| formula | method | remark | formation energy [eV] |
|---|---|---|---|
| 3-fold coordinated V_O with a neighboring Y atom in ZrO2 for Δμ(O) = −4.5 eV | VASP (HSE06 single points, Freysoldt) | Fermi level 2 eV below the conduction edge | 1.22 |
| threefold vacancy beside Si in HfO2 at Δμ(O) = −3 eV | VASP (PBEsol, Makov-Payne) | Fermi level 2 eV below the conduction edge | 3.01 |